Calculated properties

According to vdW-DF2, nitrogen atom bound to the bare cobalt(0001) surface (surface coverage 1.19 /nm²) has a shortest bond length between an N atom of the adsorbate and an Co atom of the surface of 1.80 Å.